Computed values

According to HSE, TlY3O6 [Ia-3] has a calculated min. direct gap of 2.81 eV, a density of 6.34 g/cm^3 and an energy relative to competing phases of 22 meV per atom. At the HSE level, MgNb2O4 [Pnnm] shows a calculated min. direct gap of 2.24 eV and a calculated band gap including spin-orbit coupling of 2.16 eV. According to HSE, PbCoMnF6 [P312] has a calculated min. direct gap of 4.93 eV, a density of 5.25 g/cm^3 and an energy relative to competing phases of 9 meV per atom. According to r²SCAN, MoCoGa [F-43m] has a calculated min. direct gap of 0.14 eV. According to r²SCAN, Ba6In2O8(O2) [I4/m] has a calculated min. direct gap of 3.20 eV. At the HSE level, Ca3AsN [Pnma] shows a calculated min. direct gap of 1.68 eV and a calculated band gap including spin-orbit coupling of 1.64 eV. At the r2SCAN+rVV10 level, KLiAgAsS4 [I-4] shows a calculated min. direct gap of 1.41 eV. According to HSE, LuIn3O6 [R32] has a calculated min. direct gap of 3.05 eV and a calculated band gap including spin-orbit coupling of 3.02 eV.